{"compound": "NaPaF6", "space_group": "P4_2/m", "method": "r2SCAN+rVV10", "E_f [eV/atom]": -3.87}
{"compound": "Zn2TaN3", "space_group": "Cmc2_1", "system": "(0 1 0)-oriented surface", "method": "r²SCAN", "remark": "on (010), C nearest to Ta, H to N", "dissociation barrier of adsorbed CH4 (r2SCAN) [eV]": 0.44, "ETS(CH4 dissociation, r²SCAN) [eV]": -0.19}
{"compound": "ZnAl2SiN4", "space_group": "Pmn2_1", "method": "r²SCAN", "E_f [eV/atom]": -1.30}
{"compound": "Sr2HfSiO6", "space_group": "Fm-3m", "method": "r²SCAN", "static dielectric constant ε0": 21.2}
{"compound": "PdPt3Pb4", "space_group": "P2_1/m", "method": "r²SCAN", "V/N [A^3/atom]": 21.4}
{"compound": "MgBe3Po2Te2", "space_group": "P-4m2", "method": "r2SCAN+rVV10", "magnetic moment [Bohr magnetons per atom]": 0.00}
{"compound": "Mg6Zn14MoTe3O32", "space_group": "C2", "method": "HSE", "calculated energy gap [eV]": 3.31}
{"compound": "Ba5Sn2O9", "space_group": "C2/m", "method": "HSE", "calculated smallest direct gap [eV]": 3.71}
{"compound": "Li2YAlO4", "space_group": "I-42m", "method": "HSE", "magnetic moment [Bohr magnetons per atom]": 0.00}
{"compound": "MoTe", "space_group": "P63/m", "system": "(12-30) surface", "method": "r²SCAN", "surface energy [J/m2]": 0.05}
{"compound": "K3BiO", "space_group": "P1", "method": "r²SCAN", "magnetic moment [Bohr magnetons per atom]": 0.00}
{"compound": "wadeite-type Rb2SnSi3O9", "system": "(10-10)-oriented surface", "method": "r²SCAN", "surface energy [J/m2]": 0.91}
{"compound": "CaAg2(CO3)2", "space_group": "R-3", "method": "r²SCAN", "D_calc [g cm⁻³]": 4.54, "ΔE vs. competing phases [meV per atom]": 27, "cohesive energy (E_coh) [eV/atom]": 5.19}
{"compound": "Mg2ZnBeTe4", "space_group": "I-4", "method": "r2SCAN+rVV10", "D_calc [g cm⁻³]": 4.53, "ΔE vs. competing phases [meV per atom]": 28, "cohesive energy (E_coh) [eV/atom]": 3.14}
{"compound": "lithium nitride (Li3N)", "space_group": "P6_3/m", "method": "r²SCAN", "modulus of elasticity in shear [GPa]": 32, "elastic modulus [GPa]": 78}
{"compound": "Ti7W2C6Sb2", "space_group": "C2/m", "system": "interstitial He atom", "method": "GGA-PBEsol", "binding energy of a single interstitial He atom [eV]": -1.30, "V(host + one He atom) − V(host) [Å3]": 6.3, "change in total magnetic moment of the cell on adding one He atom [μ_B]": 0.00}
{"compound": "copper ditelluride (CuTe2)", "space_group": "P-3m1", "method": "r2SCAN+D4", "E_f [eV/atom]": 0.00}
{"compound": "CsAuIn2S4", "space_group": "P-3m1", "method": "r2SCAN+rVV10", "D_calc [g cm⁻³]": 5.71, "ΔE vs. competing phases [meV per atom]": 61, "cohesive energy (E_coh) [eV/atom]": 3.59}
{"compound": "Ca2Cu2Ga", "space_group": "Immm", "system": "(011) surface", "method": "r²SCAN", "workfunction [eV]": 2.54}
{"compound": "Cs2LaPd5As2", "space_group": "Cmcm", "method": "r²SCAN", "area fraction of the dominant facet family in the Wulff shape [%]": 89}
{"compound": "Ag7Zr4O12", "space_group": "P31m", "method": "r²SCAN", "ΔE vs. competing phases [meV per atom]": 83, "total density of states (TDOS) at EF [per eV per atom]": 0.34}
{"compound": "MgHgTe2", "space_group": "R3m", "system": "(01-15)-oriented surface", "method": "r2SCAN+rVV10", "remark": "may be polar", "surface energy [J/m2]": 0.44}
{"compound": "SrInVO5", "space_group": "C2/c", "method": "HSE", "calculated smallest direct gap [eV]": 4.10}
{"compound": "Ca3MgO4", "space_group": "I-43m", "method": "r²SCAN", "magnetic moment [Bohr magnetons per atom]": 0.00}
{"compound": "ScHfFe4", "space_group": "F-43m", "method": "r²SCAN", "V/N [A^3/atom]": 14.5}
{"compound": "CaCdZn2F8", "space_group": "I-4", "system": "(1 1 4)-oriented surface", "method": "r²SCAN", "surface energy [J/m2]": 0.65}
{"compound": "Nb5Ge3B", "space_group": "P6_3/mcm", "method": "r²SCAN", "E_f [eV/atom]": -0.63}
{"compound": "Sc5Se6", "space_group": "C2/m", "method": "r²SCAN", "K0 [GPa]": 72}
{"compound": "Nd5NSe4", "space_group": "P21/m", "method": "r²SCAN", "K0 [GPa]": 78}
{"compound": "Ga3Te2S", "space_group": "Cmcm", "method": "HSE", "calculated smallest direct gap [eV]": 1.76, "calculated band-gap energy (incl. SOC) [eV]": 1.32}
{"compound": "Li4Pb12SiO16", "space_group": "I-43m", "method": "r²SCAN", "E_f [eV/atom]": -1.42}
{"compound": "Ni8O9", "space_group": "P-31m", "method": "r2SCAN+U", "E_f [eV/atom]": -1.10}